Crystal & Space group & System & Theory & Remark & Result \\
\hline
InP & F-43m & under (110)[001] shear, all other stress components relaxed & DFT (PBEsol) & - & true shear stress τ at γ = 21% 8.76 GPa; true shear stress τ at γ = 24.5% 9.86 GPa; true shear stress τ at γ = 26.2% 10.2 GPa; true shear stress τ at γ = 26.7% 10.1 GPa \\
stack of two identically oriented WS2 monolayers gliding from the AbA BcB to the AbA CaC arrangement & - & +2% equibiaxial strain, bottom-up stacking notation, uppercase anions & DFT-LDA & the same calculation in r2SCAN+rVV10 missed its lab check & shear soliton width (Frenkel-Kontorova model) 3.65 nm \\